Relaxed structures from a DFT study of these cases:
- an O vacancy with added F near the interface of HfO2/SiO2 on Si(001)
- an O vacancy near the interface of HfO2/SiO2 on Si(001)

They can include metastable forms and reference structures, such as a clean host or a free molecule. Learned potentials proposed many of the starting structures, and made any amorphous part.

A periodic cell (FH4Hf33O129Si122, net moment 1 μB), relaxed in r2SCAN:
289
Lattice="10.8885 0 0 0 10.8885 0 1.0762 -0.3654 37.9438" pbc="T T T"
O 2.839 2.743 0.122
O 8.3 8.125 0.17
Si 9.448 9.276 0.242
Si 4.022 3.864 0.269
Si 1.58 1.743 0.402
Si 1.986 7.054 0.361
Si 4.081 9.398 0.384
Si 7.187 6.98 0.473
Si 7.498 1.806 0.551
Si 9.166 3.588 0.578
Si 0.224 8.155 1.522
Si 2.811 0.061 1.59
Si 5.66 2.789 1.632
Si 8.471 0.029 1.693
Si 3.014 5.472 1.7
Si 5.614 8.21 1.707
Si 0.085 2.778 1.828
Si 8.293 5.394 1.772
Si 4.252 1.389 2.953
Si 1.54 4.172 3.046
Si 9.763 6.805 2.976
Si 1.51 9.544 2.973
Si 7.011 9.585 3.017
Si 6.909 4.117 3.134
Si 4.322 6.824 3.096
Si 9.766 1.31 3.168
Si 2.904 2.751 4.348
Si 8.376 8.177 4.341
Si 5.608 0.038 4.358
Si 8.329 2.717 4.415
Si 0.192 5.502 4.417
Si 2.892 8.204 4.356
Si 0.236 -0.038 4.465
Si 5.62 5.487 4.497
Si 4.258 9.557 5.738
Si 1.58 1.387 5.762
Si 6.96 1.374 5.755
Si 4.228 4.102 5.763
Si 9.709 4.103 5.752
Si 1.546 6.862 5.753
Si 7.022 6.852 5.776
Si 9.707 9.513 5.76
Si 2.921 0.033 7.132
Si 8.338 0.006 7.088
Si 11.076 2.738 7.112
Si 5.61 2.752 7.096
Si 2.887 5.486 7.101
Si 8.349 5.457 7.125
Si 5.63 8.209 7.119
Si 11.063 8.176 7.126
Si 4.284 1.413 8.477
Si 9.686 1.369 8.457
Si 1.541 4.131 8.459
Si 6.965 4.088 8.474
Si 4.258 6.825 8.469
Si 9.689 6.83 8.478
Si 1.529 9.549 8.468
Si 6.997 9.568 8.485
Si 11.021 -0.009 9.819
Si 5.659 0.073 9.825
Si 8.306 2.703 9.833
Si 2.934 2.801 9.809
Si 5.618 5.457 9.832
Si 11.038 5.462 9.805
Si 2.9 8.197 9.819
Si 8.335 8.186 9.85
Si 1.544 1.396 11.048
Si 9.669 4.085 11.135
Si 1.48 6.852 11.146
Si 4.307 9.581 11.123
Si 6.97 6.809 11.197
Si 6.985 1.373 11.301
Si 4.295 4.121 11.255
Si 9.655 9.547 11.259
Si 2.942 0.098 12.377
Si 11.033 2.667 12.386
Si 2.84 5.522 12.481
Si 8.351 5.456 12.525
Si 5.618 8.219 12.518
Si 11.055 8.194 12.583
Si 8.262 -0.072 12.712
Si 5.649 2.763 12.683
Si 1.496 4.047 13.68
Si 3.844 7.264 13.697
Si 1.646 9.621 13.732
Si 4.256 1.311 13.915
Si 9.775 1.307 13.866
Si 9.681 6.804 13.934
Si 7.144 4.071 14.023
Si 6.906 9.389 14.15
F 4.993 6.053 14.605
Si 2.608 2.526 15.03
Si 0.531 0.22 15.125
Si 10.935 5.193 15.064
Si 8.814 2.922 15.193
Si 5.035 10.387 15.235
Si 3.172 8.823 15.307
Si 8.043 7.645 15.442
Si 6.441 5.807 15.455
O 1.54 1.42 15.605
O 9.89 4.066 15.709
H 0.84 5.844 16.131
O 3.082 3.353 16.352
O 8.248 2.152 16.52
O 11.093 10.31 16.525
H 5.353 -0.056 16.624
O 2.35 8.677 16.752
O 5.675 5.655 16.876
O 8.632 7.86 16.998
Si 1.133 9.433 17.543
Si 2.676 3.44 17.915
O 6.562 3.503 17.931
Si 7.95 2.668 18.024
O 10.056 5.895 18.032
O 1.156 4.039 18.088
Si 5.5 4.69 18.162
Si 9.66 7.457 18.21
O 11.012 8.345 18.19
O 9.312 3.429 18.515
O 3.948 4.314 18.482
O 2.755 1.975 18.587
Si 10.568 4.483 18.672
O 1.83 10.357 18.68
O 7.531 1.448 18.971
O 6.064 5.529 19.409
Si 2.077 0.841 19.516
O 8.939 7.681 19.678
O 0.608 1.422 19.927
O 6.749 10.032 20.012
O 10.77 4.718 20.248
Si 7.605 0.514 20.275
O 9.208 0.26 20.464
O 2.95 0.593 20.851
Si 6.445 5.136 20.925
Si 10.451 1.062 21.083
O 7.88 4.469 21.186
Si 9.211 7.966 21.259
Hf 6.048 8.769 21.339
O 5.314 4.106 21.498
O 6.428 6.623 21.596
O 10.393 8.93 21.58
O 7.13 1.187 21.657
O 3.298 5.733 21.686
Hf 9.78 4.463 21.874
O 4.191 8.203 21.887
O 10.072 2.414 21.967
O 9.357 6.565 22.123
O 1.591 7.679 22.146
O 7.892 8.553 22.114
O 2.858 3.13 22.188
Si 3.91 4.338 22.232
O 11.122 0.274 22.334
Si 3.053 7.165 22.383
O 5.438 10.249 22.583
Hf 3.156 1.018 22.78
Hf 0.727 9.212 23.118
O 11.339 4.824 23.185
O 2.621 9.936 23.28
Hf 7.622 6.627 23.397
Hf 6.607 0.835 23.541
O 4.917 1.925 23.578
O 1.625 1.797 23.772
O 6.503 4.989 23.849
O 3.864 4.571 23.886
Hf 10.467 1.518 23.985
O 8.438 1.958 24.034
O 8.898 4.858 24.001
O 3.379 7.189 24.057
O 5.91 7.605 24.085
Hf 4.469 9.182 24.143
Hf 1.869 3.81 24.214
O 11.508 7.811 24.663
O 10.657 10.569 24.734
Hf 10.464 6.025 24.776
O 8.777 7.457 24.832
O 6.244 10.139 24.902
Hf 7.533 3.587 25.036
Hf 5.067 5.906 25.009
O 3.736 0.314 25.068
O 11.02 3.058 25.278
O 1.408 5.463 25.512
O 6.596 1.659 25.551
Hf 4.56 2.182 25.718
O 2.739 2.993 25.933
O 5.611 3.992 25.955
Hf 2.188 7.307 26.029
O 3.74 8.762 26.044
O 6.73 6.255 26.339
O 3.789 6.014 26.528
O 8.619 9.761 26.543
O 9.818 5.983 26.645
Hf 6.836 -0.255 26.769
Hf 8.318 7.58 26.819
Hf 10.541 10.404 26.798
O 1.467 0.759 26.852
O 8.018 3.744 26.927
O 1.299 9.104 26.878
Hf 3.036 10.464 26.913
O 9.936 1.436 27.037
Hf 0.956 2.699 27.184
O 4.704 0.886 27.359
O 6.507 8.806 27.566
Hf 6.529 4.903 27.912
O 9.988 7.939 28.044
O 1.976 6.901 28.088
O 7.277 1.121 28.202
O 10.404 3.895 28.221
O 2.251 3.785 28.338
Hf 8.892 2.475 28.389
O 4.916 3.67 28.48
Hf 3.401 5.458 28.513
O 8.039 6.161 28.571
Hf 9.971 5.835 28.774
O 5.244 6.381 28.863
O 2.785 9.716 28.876
O 10.638 10.325 28.879
Hf 0.853 8.499 28.988
Hf 5.606 1.871 29.212
O 0.937 1.853 29.349
O 7.313 3.454 29.412
Hf 5.77 8.323 29.397
O 5.419 10.482 29.669
O 3.736 1.501 29.902
O 11.091 6.921 30.124
Hf 2.363 2.96 30.214
O 9.292 1.87 30.285
O 2.915 5.104 30.395
O 7.389 8.201 30.368
Hf 3.615 10.359 30.53
Hf 10.909 0.477 30.593
O 9.543 4.66 30.744
O 4.408 8.466 30.896
O 0.928 9.352 30.893
O 5.855 2.493 31.243
Hf 7.935 3.234 31.404
O 1.949 0.851 31.607
O 1.055 3.679 31.66
Si 7.715 8.391 31.939
Si 10.579 4.497 31.964
O 3.502 3.368 32.079
O 7.069 4.918 32.068
Hf 11.168 7.857 32.144
O 9.175 7.825 32.198
O 9.884 0.078 32.281
O 2.396 7.203 32.263
O 7.466 9.937 32.317
Si 4.834 2.587 32.516
Hf 2.517 5.176 32.469
O 7.809 1.692 32.628
O 11.237 5.805 32.632
O 3.208 9.828 32.704
O 6.5 7.577 32.75
Si 8.411 0.233 32.925
O 4.262 1.103 32.885
O 4.72 5.934 32.944
Si 2.746 0.466 32.997
Hf 4.055 7.944 32.963
O 9.749 3.586 33.06
Si 6.371 5.925 33.086
O 5.441 3.309 33.845
O 11.19 8.721 33.926
O 1.916 0.772 34.311
O 2.433 5.192 34.428
O 8.257 0.058 34.548
O 7.18 5.823 34.498
Si 9.97 3.434 34.724
O 3.409 7.611 34.817
O 11.496 2.879 35.055
O 8.772 2.508 35.249
O 9.247 7.463 35.228
O 3.476 2.535 35.316
O 9.629 4.911 35.273
Si 1.944 1.955 35.433
Si 5.103 2.793 35.371
Si 2.43 6.451 35.441
Si 10.742 8.139 35.354
O 6.184 1.562 35.517
Si 8.476 6.056 35.463
Si 7.798 1.237 35.553
O 11.811 6.981 35.722
O 5.428 3.807 36.607
O 10.791 9.228 36.589
O 1.845 1.27 36.897
O 2.849 5.883 36.905
O 7.849 5.994 36.959
O 8.142 0.779 37.053
H 5.796 9.604 37.111
H 10.727 3.643 37.192
O 4.071 7.897 37.86

A periodic cell (FH4Hf33O129Si122, charge -1), relaxed in r2SCAN:
289
Lattice="10.8885 0 0 0 10.8885 0 1.0762 -0.3654 37.9438" pbc="T T T"
O 2.867 2.733 0.116
O 8.33 8.115 0.167
Si 9.473 9.272 0.246
Si 4.046 3.859 0.273
Si 1.606 1.738 0.409
Si 2.017 7.054 0.365
Si 4.115 9.391 0.404
Si 7.212 6.976 0.482
Si 7.523 1.802 0.558
Si 9.195 3.582 0.59
Si 0.255 8.155 1.53
Si 2.841 0.056 1.601
Si 5.688 2.787 1.641
Si 8.499 0.024 1.702
Si 3.045 5.469 1.708
Si 5.647 8.202 1.73
Si 0.116 2.773 1.842
Si 8.324 5.391 1.78
Si 4.285 1.385 2.967
Si 9.798 6.801 2.987
Si 1.544 9.538 2.989
Si 7.048 9.579 3.037
Si 6.944 4.112 3.146
Si 1.576 4.166 3.061
Si 4.359 6.811 3.12
Si 9.799 1.302 3.183
Si 5.644 0.035 4.377
Si 2.944 2.747 4.369
Si 8.365 2.715 4.431
Si 0.23 5.499 4.432
Si 2.928 8.198 4.379
Si 8.418 8.173 4.362
Si 0.274 -0.042 4.485
Si 5.666 5.476 4.527
Si 1.623 1.381 5.786
Si 6.996 1.374 5.775
Si 4.27 4.091 5.793
Si 9.75 4.1 5.77
Si 7.075 6.846 5.806
Si 1.583 6.856 5.777
Si 9.75 9.506 5.786
Si 4.299 9.553 5.761
Si 8.378 0.007 7.104
Si 0.231 2.739 7.132
Si 5.652 2.739 7.135
Si 2.931 5.483 7.126
Si 5.674 8.203 7.14
Si 2.967 0.029 7.164
Si 8.415 5.46 7.166
Si 0.22 8.172 7.159
Si 4.331 1.393 8.531
Si 9.731 1.366 8.473
Si 1.589 4.127 8.487
Si 7.014 4.093 8.496
Si 4.303 6.821 8.497
Si 9.771 6.819 8.544
Si 1.581 9.539 8.504
Si 7.044 9.564 8.502
Si 11.067 -0.012 9.839
Si 8.363 2.712 9.848
Si 2.974 2.802 9.848
Si 5.711 0.038 9.877
Si 5.662 5.457 9.861
Si 11.149 5.464 9.889
Si 2.954 8.189 9.869
Si 8.381 8.192 9.874
Si 1.576 1.393 11.082
Si 9.724 4.093 11.161
Si 6.996 6.839 11.217
Si 4.369 9.539 11.201
Si 7.041 1.376 11.303
Si 4.329 4.133 11.29
Si 1.622 6.827 11.271
Si 9.715 9.541 11.279
Si 2.985 0.095 12.405
Si 11.078 2.679 12.439
Si 8.379 5.472 12.514
Si 5.66 8.166 12.647
Si 11.099 8.169 12.612
Si 8.33 -0.041 12.712
Si 5.703 2.77 12.671
Si 3.058 5.572 12.682
Si 1.555 4.09 13.696
Si 1.693 9.6 13.746
Si 4.294 1.34 13.932
Si 9.785 1.339 13.925
Si 7.071 4.197 13.988
Si 9.665 6.821 13.956
Si 4.445 6.858 14.212
Si 6.976 9.466 14.154
Si 0.571 0.207 15.125
Si 2.626 2.547 15.052
Si 10.937 5.198 15.066
Si 8.732 3.008 15.164
Si 3.289 8.73 15.223
Si 5.078 10.41 15.238
Si 7.999 7.696 15.438
O 1.58 1.408 15.595
Si 6.354 5.857 15.578
O 9.936 4.021 15.675
H 0.837 5.84 16.143
O 3.055 3.351 16.403
O 8.065 2.287 16.476
O 11.161 10.287 16.526
H 5.378 -0.04 16.634
F 7.613 5.28 16.627
O 2.435 8.652 16.678
O 5.209 5.547 16.776
O 8.689 7.968 16.957
Si 1.217 9.374 17.492
Si 2.563 3.417 17.94
Si 7.771 2.751 17.992
O 10.047 5.92 17.998
O 6.3 3.441 18.058
O 1.018 3.953 18.058
Si 5.278 4.695 18.136
Si 9.682 7.486 18.15
O 11.086 8.301 18.155
O 9.144 3.496 18.503
O 2.673 1.935 18.576
O 3.753 4.314 18.614
Si 10.452 4.481 18.615
O 1.899 10.275 18.668
O 7.507 1.452 18.914
O 5.924 5.589 19.337
Si 2.035 0.778 19.486
O 8.957 7.719 19.63
O 11.426 1.303 19.876
O 6.665 10.061 19.976
Si 7.528 0.545 20.225
O 10.692 4.706 20.201
O 9.112 0.237 20.486
O 2.894 0.582 20.846
Si 6.365 5.168 20.826
Si 10.384 1.03 21.05
O 7.809 4.519 21.123
Si 9.179 7.974 21.213
Hf 5.998 8.777 21.284
O 5.267 4.128 21.456
O 6.358 6.637 21.548
O 7.04 1.227 21.607
O 10.345 8.939 21.591
O 3.244 5.748 21.669
Hf 9.71 4.457 21.811
O 10.025 2.405 21.915
O 4.146 8.222 21.905
O 9.315 6.57 22.085
O 1.545 7.691 22.143
O 7.84 8.551 22.053
O 2.814 3.142 22.166
Si 3.868 4.351 22.194
O 11.066 0.277 22.322
Si 3.006 7.174 22.372
O 5.406 10.25 22.555
Hf 3.109 1.026 22.752
O 11.276 4.811 23.147
Hf 0.683 9.226 23.11
Hf 7.568 6.616 23.331
O 2.58 9.95 23.277
Hf 6.561 0.848 23.493
O 4.87 1.933 23.555
O 1.579 1.807 23.744
O 6.453 4.988 23.832
Hf 10.423 1.533 23.944
O 3.824 4.578 23.856
O 8.393 1.968 23.997
O 8.845 4.858 23.967
O 3.331 7.19 24.048
O 5.869 7.596 24.066
Hf 4.437 9.18 24.108
Hf 1.825 3.821 24.171
Hf 10.415 6.03 24.725
O 11.453 7.824 24.653
O 10.62 10.594 24.723
O 8.716 7.448 24.787
O 6.208 10.146 24.872
Hf 7.491 3.594 25.012
Hf 5.025 5.909 24.988
O 3.7 0.325 25.06
O 10.98 3.062 25.256
O 6.557 1.667 25.521
O 1.361 5.473 25.468
Hf 4.519 2.187 25.691
O 2.698 3.005 25.903
O 5.572 3.998 25.946
Hf 2.143 7.311 26.002
O 3.701 8.765 26.018
O 6.685 6.265 26.332
O 3.743 6.015 26.51
O 8.59 9.764 26.514
O 9.776 5.992 26.606
Hf 6.81 -0.243 26.731
O 1.441 0.767 26.848
Hf 8.284 7.579 26.775
Hf 10.511 10.413 26.777
O 7.981 3.749 26.907
O 1.268 9.114 26.862
Hf 3.011 10.468 26.891
O 9.91 1.443 27.031
Hf 0.927 2.708 27.151
O 4.673 0.901 27.345
O 6.474 8.826 27.547
Hf 6.495 4.91 27.894
O 9.959 7.943 28.014
O 1.929 6.9 28.066
O 7.247 1.131 28.175
O 10.375 3.906 28.198
O 2.222 3.792 28.318
Hf 8.862 2.488 28.37
O 4.885 3.682 28.48
Hf 3.368 5.47 28.493
O 8.012 6.164 28.551
Hf 9.945 5.85 28.741
O 5.21 6.397 28.846
O 2.764 9.712 28.86
O 10.608 10.329 28.867
Hf 0.823 8.508 28.968
Hf 5.579 1.874 29.195
O 0.913 1.864 29.347
O 7.286 3.461 29.401
Hf 5.75 8.336 29.379
O 5.391 10.492 29.66
O 3.71 1.505 29.892
O 11.055 6.934 30.107
Hf 2.344 2.971 30.196
O 9.264 1.871 30.266
O 2.884 5.115 30.38
O 7.367 8.214 30.358
Hf 3.584 10.362 30.516
Hf 10.886 0.485 30.577
O 9.528 4.656 30.737
O 4.393 8.474 30.885
O 0.916 9.358 30.877
O 5.84 2.492 31.233
Hf 7.916 3.238 31.388
O 1.93 0.853 31.603
O 1.045 3.682 31.655
Si 7.7 8.403 31.927
Si 10.566 4.498 31.956
O 3.496 3.381 32.063
O 7.061 4.923 32.068
Hf 11.155 7.864 32.13
O 9.162 7.841 32.186
O 9.871 0.087 32.271
O 2.385 7.209 32.253
O 7.452 9.949 32.311
Si 4.821 2.593 32.508
Hf 2.504 5.181 32.459
O 7.801 1.703 32.623
O 11.225 5.811 32.615
O 6.493 7.586 32.745
O 3.195 9.833 32.697
Si 8.4 0.243 32.919
O 4.245 1.112 32.879
O 4.716 5.941 32.939
Si 2.731 0.471 32.991
Hf 4.046 7.95 32.95
O 9.749 3.59 33.062
Si 6.367 5.934 33.086
O 5.434 3.308 33.839
O 11.185 8.718 33.918
O 1.913 0.776 34.313
O 2.429 5.201 34.419
O 8.255 0.065 34.543
O 7.179 5.835 34.498
Si 9.973 3.438 34.724
O 3.405 7.62 34.807
O 11.499 2.881 35.059
O 8.775 2.511 35.249
O 9.249 7.467 35.226
O 3.478 2.539 35.315
O 9.629 4.914 35.273
Si 1.948 1.956 35.439
Si 5.106 2.796 35.37
Si 2.434 6.456 35.439
Si 10.745 8.14 35.353
O 6.189 1.565 35.515
Si 8.476 6.061 35.466
Si 7.803 1.241 35.558
O 11.812 6.981 35.718
O 5.438 3.808 36.605
O 10.803 9.227 36.588
O 1.861 1.27 36.903
O 2.865 5.895 36.901
O 7.858 5.999 36.965
O 8.155 0.783 37.054
H 5.839 9.596 37.134
H 10.754 3.635 37.201
O 4.112 7.889 37.863

A periodic cell (FH4Hf33O129Si122, net moment 1 μB), relaxed in r2SCAN:
289
Lattice="10.8885 0 0 0 10.8885 0 1.0762 -0.3654 37.9438" pbc="T T T"
O 2.854 2.73 0.13
O 8.317 8.113 0.182
Si 9.463 9.266 0.244
Si 4.036 3.853 0.27
Si 1.593 1.732 0.403
Si 2.005 7.045 0.358
Si 4.104 9.385 0.398
Si 7.201 6.969 0.478
Si 7.513 1.796 0.55
Si 9.184 3.577 0.585
Si 0.243 8.145 1.525
Si 2.829 0.05 1.595
Si 5.677 2.779 1.637
Si 8.487 0.018 1.697
Si 3.032 5.462 1.704
Si 5.634 8.194 1.725
Si 0.103 2.765 1.838
Si 8.311 5.383 1.777
Si 4.273 1.376 2.959
Si 9.785 6.792 2.98
Si 1.532 9.529 2.981
Si 7.035 9.572 3.03
Si 6.931 4.103 3.141
Si 1.563 4.157 3.054
Si 4.344 6.804 3.112
Si 9.786 1.294 3.178
Si 5.63 0.025 4.369
Si 2.929 2.736 4.361
Si 8.351 2.705 4.425
Si 0.215 5.488 4.425
Si 2.913 8.188 4.371
Si 8.403 8.164 4.353
Si 5.649 5.468 4.517
Si 0.26 10.835 4.477
Si 1.607 1.37 5.776
Si 6.982 1.362 5.767
Si 4.255 4.08 5.782
Si 9.736 4.089 5.762
Si 1.569 6.844 5.768
Si 7.057 6.837 5.795
Si 4.285 9.542 5.752
Si 9.736 9.496 5.777
Si 8.364 -0.005 7.097
Si 0.215 2.725 7.123
Si 5.636 2.728 7.124
Si 2.914 5.469 7.116
Si 0.204 8.159 7.149
Si 5.659 8.193 7.132
Si 2.951 0.017 7.152
Si 8.394 5.446 7.151
Si 4.314 1.381 8.516
Si 9.716 1.353 8.467
Si 1.571 4.112 8.476
Si 6.999 4.078 8.485
Si 4.288 6.806 8.484
Si 9.745 6.808 8.524
Si 1.565 9.527 8.491
Si 7.029 9.556 8.494
Si 11.053 -0.028 9.832
Si 8.343 2.696 9.842
Si 2.956 2.782 9.835
Si 5.647 5.442 9.848
Si 5.696 0.033 9.868
Si 11.113 5.446 9.864
Si 2.939 8.176 9.856
Si 8.364 8.179 9.863
Si 1.564 1.373 11.074
Si 9.703 4.076 11.154
Si 1.575 6.823 11.231
Si 6.984 6.819 11.204
Si 4.353 9.53 11.184
Si 7.022 1.367 11.305
Si 4.317 4.112 11.269
Si 9.695 9.527 11.27
Si 2.978 0.078 12.404
Si 11.059 2.657 12.424
Si 8.369 5.463 12.514
Si 2.984 5.525 12.618
Si 5.657 8.154 12.634
Si 11.08 8.158 12.608
Si 8.308 -0.063 12.709
Si 5.673 2.755 12.683
Si 1.53 4.057 13.689
Si 1.67 9.591 13.738
Si 4.275 1.318 13.944
Si 9.773 1.313 13.906
Si 7.068 4.175 13.987
Si 9.666 6.802 13.96
Si 4.264 6.917 14.077
Si 6.953 9.448 14.162
Si 0.556 0.199 15.145
Si 2.613 2.534 15.057
Si 10.942 5.181 15.069
Si 8.745 2.973 15.184
Si 3.262 8.763 15.262
Si 5.074 10.403 15.263
Si 8.051 7.739 15.461
O 1.562 1.401 15.604
O 9.948 3.992 15.661
Si 6.609 5.796 15.707
H 0.846 5.825 16.14
O 3.049 3.355 16.389
O 8.091 2.257 16.494
O 11.147 10.274 16.534
H 5.378 -0.054 16.657
F 7.802 5.244 16.713
O 2.422 8.658 16.7
O 5.341 5.605 16.753
O 8.732 7.989 16.971
Si 1.214 9.4 17.53
Si 2.576 3.444 17.936
Si 7.788 2.75 18.01
O 6.322 3.466 17.987
O 10.081 5.937 18.012
O 1.032 3.975 18.054
Si 5.314 4.724 18.126
Si 9.706 7.497 18.191
O 11.103 8.325 18.203
O 9.163 3.504 18.495
O 3.774 4.379 18.546
O 2.709 1.979 18.599
Si 10.471 4.492 18.641
O 1.918 10.329 18.654
O 7.476 1.483 18.945
O 5.963 5.592 19.328
Si 2.063 0.818 19.509
O 8.953 7.724 19.642
O 0.564 1.338 19.888
O 6.681 10.065 19.981
Si 7.543 0.547 20.243
O 10.707 4.709 20.218
O 9.14 0.261 20.443
Si 6.384 5.181 20.835
O 2.923 0.593 20.855
Si 10.397 1.047 21.053
O 7.823 4.519 21.11
Si 9.182 7.986 21.231
Hf 6.003 8.796 21.309
O 5.271 4.145 21.441
O 6.378 6.653 21.541
O 7.077 1.214 21.633
O 10.357 8.948 21.579
O 3.249 5.755 21.665
Hf 9.714 4.464 21.836
O 10.027 2.416 21.917
O 4.15 8.227 21.883
O 9.316 6.578 22.088
O 1.55 7.699 22.138
O 7.851 8.57 22.07
O 2.833 3.144 22.165
Si 3.877 4.361 22.197
O 11.064 0.283 22.321
Si 3.012 7.184 22.368
O 5.396 10.272 22.567
Hf 3.132 1.033 22.773
Hf 0.69 9.232 23.112
O 11.287 4.82 23.15
Hf 7.576 6.634 23.348
O 2.584 9.955 23.277
Hf 6.573 0.852 23.52
O 4.888 1.95 23.568
O 1.587 1.812 23.741
O 6.462 5.002 23.825
O 3.832 4.593 23.855
Hf 10.431 1.537 23.954
O 8.403 1.979 24.007
O 8.853 4.867 23.964
O 3.34 7.204 24.043
O 5.874 7.613 24.057
Hf 4.436 9.193 24.121
Hf 1.835 3.827 24.177
Hf 10.424 6.035 24.737
O 11.462 7.827 24.651
O 10.627 10.596 24.723
O 8.729 7.458 24.795
O 6.214 10.151 24.882
Hf 7.496 3.603 25.016
Hf 5.031 5.919 24.988
O 3.707 0.333 25.054
O 10.989 3.07 25.257
O 6.568 1.673 25.535
O 1.371 5.479 25.472
Hf 4.53 2.196 25.707
O 2.707 3.01 25.903
O 5.577 4.008 25.938
Hf 2.15 7.318 26.006
O 3.707 8.773 26.024
O 6.694 6.269 26.325
O 3.751 6.024 26.509
O 8.595 9.77 26.519
O 9.783 5.995 26.613
Hf 6.812 -0.243 26.747
O 1.445 0.774 26.844
Hf 8.29 7.587 26.786
Hf 10.514 10.419 26.782
O 7.987 3.755 26.908
O 1.272 9.118 26.863
Hf 3.012 10.474 26.898
O 9.914 1.45 27.029
Hf 0.93 2.714 27.156
O 4.678 0.897 27.347
O 6.483 8.821 27.552
Hf 6.5 4.915 27.895
O 9.963 7.946 28.02
O 1.936 6.904 28.068
O 7.253 1.133 28.184
O 10.379 3.91 28.202
O 2.228 3.793 28.319
Hf 8.866 2.491 28.374
O 4.892 3.676 28.466
Hf 3.371 5.472 28.493
O 8.015 6.17 28.552
Hf 9.947 5.852 28.749
O 5.214 6.394 28.846
O 2.764 9.719 28.86
O 10.612 10.334 28.867
Hf 0.826 8.511 28.971
Hf 5.585 1.878 29.199
O 0.915 1.866 29.344
O 7.289 3.466 29.402
Hf 5.753 8.334 29.383
O 5.395 10.489 29.657
O 3.715 1.507 29.894
O 11.061 6.936 30.11
Hf 2.345 2.971 30.197
O 9.267 1.876 30.27
O 2.89 5.116 30.379
O 7.369 8.209 30.362
Hf 3.59 10.363 30.516
Hf 10.889 0.488 30.579
O 9.528 4.662 30.738
O 4.393 8.474 30.887
O 0.916 9.362 30.879
O 5.842 2.496 31.235
Hf 7.918 3.242 31.39
O 1.931 0.858 31.602
O 1.045 3.687 31.654
Si 7.7 8.404 31.931
Si 10.567 4.503 31.956
O 3.495 3.382 32.065
O 7.061 4.925 32.07
Hf 11.154 7.867 32.13
O 9.162 7.843 32.193
O 9.871 0.088 32.271
O 2.384 7.212 32.254
O 7.451 9.951 32.309
Si 4.821 2.596 32.508
Hf 2.505 5.184 32.456
O 7.801 1.706 32.627
O 11.225 5.815 32.619
O 6.492 7.588 32.749
O 3.196 9.836 32.696
Si 8.399 0.244 32.917
O 4.245 1.115 32.883
O 4.713 5.943 32.939
Si 2.732 0.474 32.989
Hf 4.045 7.953 32.952
O 9.749 3.592 33.062
Si 6.363 5.936 33.085
O 5.431 3.311 33.841
O 11.185 8.718 33.922
O 1.911 0.776 34.311
O 2.425 5.197 34.418
O 8.254 0.063 34.541
O 7.174 5.833 34.499
Si 9.97 3.438 34.721
O 3.404 7.617 34.811
O 11.495 2.883 35.064
O 9.245 7.465 35.234
O 3.475 2.537 35.324
O 8.775 2.51 35.253
O 9.626 4.912 35.277
Si 1.943 1.956 35.435
Si 5.102 2.794 35.368
Si 2.43 6.453 35.434
Si 10.743 8.137 35.352
O 6.187 1.565 35.517
Si 8.472 6.058 35.463
Si 7.8 1.24 35.551
O 11.811 6.981 35.727
O 5.431 3.803 36.609
O 10.795 9.223 36.592
O 1.851 1.268 36.901
O 2.859 5.885 36.899
O 7.851 5.994 36.964
O 8.148 0.778 37.052
H 5.83 9.591 37.131
H 10.75 3.635 37.202
O 4.098 7.884 37.868
